First-principles data

CaSn2Te3 (I4/mmm, No. 139); DFT-r2SCAN; cell volume per atom: 32.6 Å^3/atom
Ga2Si2O7 (P2_1/c, No. 14); r2SCANh; computed smallest valence-to-conduction band separation at the same k-point: 5.28 eV; density ρ: 4.32 g/cm3; decomposition energy (negative if stable): 48 meV per atom
Y3Ge5Br (Pmmn, No. 59), element: Ge; DFT-r2SCAN; average Ge 3d5/2 screening shift: -0.31 eV
Tb2Ni2O7 (Fd-3m, No. 227), ion: Cu, by: interstitial, directions: 1; r2SCAN (on a learned potential's structures, which DFT didn't relax again where its forces were small, with any size correction from that potential's own relaxations); lowest energy barrier for long-range migration of interstitial Cu: 2.75 eV
LaBiMg6O9 (P2_1/m, No. 11); DFT-r2SCAN; density ρ: 5.28 g/cm3; decomposition energy (negative if stable): 90 meV per atom; cohesive energy of the solid: 5.23 eV per atom
Sc2N (R-3m, No. 166); DFT-r2SCAN; E_form: -1.42 eV per atom
CaSc2ThHfN5 (31-2) surface (Cm, No. 8); DFT-r2SCAN; surface energy: 1.03 J m-2
CuZn9S9I (Pmc2_1, No. 26); r2SCAN+rVV10; density ρ: 4.40 g/cm3; decomposition energy (negative if stable): 25 meV per atom; cohesive energy of the solid: 3.28 eV per atom
HfPt5Be (P4/mmm); DFT-r2SCAN; cell volume per atom: 15.0 Å^3/atom
K2PdSnSe4 (I4/mcm, No. 140); DFT-r2SCAN; bulk modulus: 24 GPa
calcium oxide (100) surface, atoms: relaxed in HSE06, against: Si; band alignment (HSE06, as a correction to r2SCAN+rVV10); CBO with respect to Si (HSE06): 4.61 eV; hole barrier height from Si (HSE06): -0.43 eV; HSE06 limiting injection barrier from Si: -0.43 eV
ordered Sr0.25Ca0.75 (Pm-3m, No. 221); DFT-PBEsol; rigidity modulus: 8 GPa; tensile modulus: 20 GPa
CdSeS (Pca2_1, No. 29); G₀W₀@r2SCAN (with r2SCAN's spin-orbit coupling added); computed direct QP gap (G₀W₀+SOC): 2.16 eV; computed Eg,dir − Eg (G0W0+SOC): 0.17 eV
Mn2FeOs2Ir (Pmma, No. 51); DFT-r2SCAN; net magnetic moment μ: 0.00 μ_B/atom
Ba2CdSnO5 (Ima2); DFT-r2SCAN; E_form: -2.23 eV per atom
Pt2Zn5Al (P4/mmm, No. 123); DFT-r2SCAN; rigidity modulus: 70 GPa; tensile modulus: 183 GPa